Computed values

At the HSE06 hybrid DFT level, interstitial H near the interface of HfO2 on Ge(001) (0.1 Å into the Ge from interface 2, the lower (001) face of Ge against HfO2, bonded to 1 O at charge +1, bonded to 1 O at charge -1) (remark: one site in one model; its depth differs with its charge) shows a total spin magnetic moment (q = +1) of 0.00 Bohr magnetons, a minimum bond length at the H atom (H–O bond), charge state +1 of 0.960 angstrom and an IAO charge of the H atom, charge state +1 of 0.40 e. According to r2SCAN meta-GGA, Li on Al's site next to Zn on Al's site in wurtzite AlN [P63mc] (in its lowest form at each charge) (remark: the spin is unsure; not checked against measurements) has a minimum principal component of the elastic dipole tensor for q = 0 (positive = expansive) of 6.4 eV, a P$_{2}$ (q = 0), elastic dipole tensor eigenvalue with P$_{1}$ ≤ P$_{2}$ ≤ P$_{3}$ (positive for expansion) of 11.1 eV and a highest principal component of the elastic dipole tensor, P$_{max}$ (charge state 0, positive for expansion of the host) of 11.7 eV. According to HSE06 hybrid DFT, a silicon atom occupying a phosphorus lattice site in cubic GaAl$_{3}$P$_{4}$ [P$\bar{4}$3m] (an ordered alloy) (remark: not checked against measurements) has an E$_{ZPL}$ (electron capture, initial charge 0) of 1.66 eV, a reorganization energy for electron capture by the q = 0 defect of 0.34 eV, a ⟨ħω⟩ (e⁻ capture, initial q = 0) of 44 meV, a lower bound on the HR factor for electron capture at charge 0 of 7.7, a classical activation energy for non-radiative electron capture by a centre of charge 0 of 1.30 eV and a free-to-bound emission peak (radiative electron capture, initial q = 0) of 1.32 eV. At the r2SCAN meta-GGA level, interstitial H in amorphous In-Sn-Zn-O with an In:Sn:Zn atomic ratio of 3:1:2 (mean over sites) (remark: a learned potential made the glass; not checked against measurements; leaves out levels buried in the valence band, so may be too shallow; some of its traps are shallow in r2SCAN, and may ionise in a larger cell) shows an occupied KS defect state energy referenced to the conduction-band minimum in the -1 charge state, as OH beside two trapped electrons of -0.16 eV. According to r2SCAN meta-GGA, P on N's site next to a vacancy of N in wurtzite GaN [P63mc] (charge -1, Cs symmetry, atom: the defect's P, with 4 Ga as neighbours) has a highest single-atom vibrational wavenumber with all other atoms frozen of 420 cm⁻¹, an Einstein-oscillator wavenumber ν̃_E for one atom vibrating along its second-stiffest axis in an otherwise rigid lattice of 405 cm⁻¹ and a single-atom vibrational frequency in the softest direction with all other atoms frozen of 400 cm⁻¹. According to rev-vdW-DF2 on r2SCAN+rVV10 geometries, the reaction Si-C + HBr → Si-Br + H-C of one molecule with one Si-C bond in amorphous hydrogenated silicon carbide (a-SiC:H) containing 42 at.% hydrogen (Si$_{40}$C$_{44}$H$_{60}$ model) (at one 1.89 Å bond picked for a low product, with the attacked Si bonded to 4 C, and the leaving C to 1 H and 3 Si at angles of 84°, 113° and 116° to the bond) (remark: not checked against measurements; the glass is a bond-switching model) has a reactant complex energy with respect to the isolated molecule and the empty glass of 0.33 eV. According to HSE06 hybrid DFT, O vacancy with added H near the amorphous ZrO$_{2}$/amorphous Al$_{2}$O$_{3}$ interface (0.1 Å into the amorphous Al2O3 from interface 1) (remark: one site in one model; not checked against measurements) has a binding energy of H relative to interstitial H at 5.8 Å into the amorphous ZrO$_{2}$, positive for bound, E$_{F}$ at the a-ZrO$_{2}$ CBM of 0.20 eV. According to r2SCAN+rVV10, the reaction Si-O + CH3OH → Si-OCH3 + H-O of one molecule with one Si-O bond in HfSiO$_{4}$ (amorphous) (at one 1.62 Å bond picked for a low transition state, with the attacked Si bonded to 4 O, and the leaving O to 1 Si and 2 Hf at angles of 93° and 171° to the bond) (remark: this method missed its lab check on reaction energies; a learned potential made the glass; other bonds change too; the search is unsure in glasses with a metal; the attacked bond doesn't fully break) has a reaction energy ΔE referenced to the isolated molecule and the bare glass, negative if favorable of -0.17 eV.